Calculated properties

* monoclinic hafnium oxide (P2_1/c, #14), Ba(Hf)-Si(Hf) associate, q = -2: r2SCAN (remark: such values missed their lab check, which had only other elements) Hf 4f E_B(defective) − E_B(pristine) in the initial-state picture for an atom 2.9 Å from the defect centre -0.23 eV